hexagonal B₂O₃ (space group P6₃/m) by HSE → calculated direct band gap 8.50 eV
CdI2-type MgI₂ (space group P-3m1) by r2SCAN+rVV10 → calculated direct band gap 4.46 eV
NaAuF4 (space group P42/m) by HSE → calculated direct band gap 4.91 eV
cubic Rb₂MgHgF₆ (space group Fm-3m) by HSE → calculated direct band gap 5.15 eV